Computed values

Formula, Symmetry, Theory, Result
FeCo2SnN, P4/mmm, r²SCAN, absolute local spin moment on Fe including SOC 2.34 Bohr magnetons; absolute local spin moment on Co including SOC 0.67 Bohr magnetons; net spin magnetic moment including spin–orbit interaction 1.07 μB per formula unit
Ni2RhTe3, P21/m, r²SCAN+rVV10, absolute local spin moment on Rh including SOC 0.16 Bohr magnetons
Tl3AmS3, P21/m, r²SCAN+rVV10, absolute local spin moment on Am including SOC 5.64 Bohr magnetons; net spin magnetic moment including spin–orbit interaction 5.84 μB per formula unit
MnPt2Al4, R-3m, r²SCAN, absolute local spin moment on Mn including SOC 3.66 Bohr magnetons
Sc4Ge2Sb, I-42d, r²SCAN, absolute local spin moment on Sc including SOC 0.16 Bohr magnetons; net spin magnetic moment including spin–orbit interaction 1.02 μB per formula unit
Ca2MnIr2, C2/c, r²SCAN, absolute local spin moment on Mn including SOC 3.62 Bohr magnetons; net spin magnetic moment including spin–orbit interaction 0.30 μB per formula unit
CaPu2I6, C2/m, r²SCAN+rVV10, absolute local spin moment on Pu including SOC 5.34 Bohr magnetons
NaCeSn, P63/mmc, r²SCAN, absolute local spin moment on Ce including SOC 1.02 Bohr magnetons
WCoNi, Imm2, r²SCAN, absolute local spin moment on Co including SOC 1.28 Bohr magnetons; absolute local spin moment on Ni including SOC 0.21 Bohr magnetons
MnPuF6, Fm-3m, r²SCAN+U, absolute local spin moment on Mn including SOC 4.20 Bohr magnetons; absolute local spin moment on Pu including SOC 3.47 Bohr magnetons; net spin magnetic moment including spin–orbit interaction 8.85 μB per formula unit
BiVO(PO4), P-1, r²SCAN+U, absolute local spin moment on V including SOC 2.24 Bohr magnetons
CuMnFeTe3, P21/m, r²SCAN+rVV10, absolute local spin moment on Mn including SOC 3.90 Bohr magnetons; absolute local spin moment on Fe including SOC 2.97 Bohr magnetons; net spin magnetic moment including spin–orbit interaction 0.64 μB per formula unit
LaGd2Mg3Ir2Pt, Amm2, r²SCAN, absolute local spin moment on Gd including SOC 7.07 Bohr magnetons
Th2CoSi2, C2/m, r²SCAN, absolute local spin moment on Co including SOC 0.74 Bohr magnetons
BaPuO4, Pbcm, r²SCAN+U, absolute local spin moment on Pu including SOC 1.72 Bohr magnetons; net spin magnetic moment including spin–orbit interaction 1.89 μB per formula unit
TlUH2Br8, P-1, r²SCAN+rVV10, absolute local spin moment on U including SOC 1.09 Bohr magnetons; net spin magnetic moment including spin–orbit interaction 0.94 μB per formula unit